LaScO3 [R3c], on the lattice of YScO3 / PBEsol / effective mass of electrons 1.70 m₀
monoclinic Al3 B1 N6 Y2 [Cm, #8] / PBEsol / effective mass of electrons 0.49 m₀
Mg3CdZn2O6 [Pm] / PBE / effective mass of electrons 0.23 m₀
rhombohedral Al2 Ga1 In4 P7 [R3m, #160], +1.5% [11-20] uniaxial strain / PBE / effective mass of electrons 0.10 m₀
hexagonal Al1 Bi2 O6 Sc1 [P-6m2, #187] / AM05 / effective mass of electrons 0.29 m₀
rhombohedral sodium niobium oxide [R3m, #160] / GLLB-SC / effective mass of electrons 0.79 m₀
hexagonal Br2 Cl1 Tl3 [P-6m2, #187] / rSCAN / effective mass of electrons 0.30 m₀
orthorhombic Ca3 N4 Sr1 Zn2 [Amm2, #38], +1.5% biaxial strain in (001), no Poisson relaxation / LDA / effective mass of electrons 0.33 m₀
InScZnO4 [R3m] / LDA / effective mass of electrons 0.27 m₀
orthorhombic Cd5 S1 Se3 Te1 [Imm2, #44] / r²SCAN / effective mass of electrons 0.10 m₀
Ge3 O9 Sb2, two-dimensional (2D) nanosheet, uniaxial strain of +1.5% in the sheet plane, transverse to the shortest primitive vector, no Poisson relaxation / LDA / effective mass of electrons 5.35 m₀
tetragonal titania [P42/nmc, #137] / LDA / effective mass of electrons 0.68 m₀ [experiment: TiO2 (anatase, I41/amd): electron mass 1 m_e (approximate)]